{"formula": "AuBe5-type ZrNi₅", "xc": "revTPSS", "net magnetic moment μ [Bohr magnetons per atom]": 0.1}